formula; space group; theory; remark; E_f [eV/atom]
ZrSnPtS6; No. 156; optPBE-vdW; doubtful: it includes the strain energy of another functional's geometry; -0.9